HSE06 run on CoIr₂ (space group P3̄m1) finished: calculated band gap Eg = 0.00 eV
PBEsol run on La₂RuTe (space group R3̄m) finished: polycrystalline shear modulus in the Voigt-Reuss-Hill approximation = 25.96 GPa, polycrystalline Young's modulus (Hill) = 68.61 GPa, C11 = 99.03 GPa, C12 = 42.72 GPa, C13 = 50.11 GPa, C33 = 92.52 GPa